Ca2TiTaO6 (I4/m, tetragonal)
functional: GGA-PBE
density of states within about 0.2 eV of the Fermi level: 0.262 states/eV per atom

MgZn3S2Se2 (Pm, monoclinic), [001]–[100] shear strain: +3.6%
functional: GGA-PBEsol
calculated band gap: 1.48 eV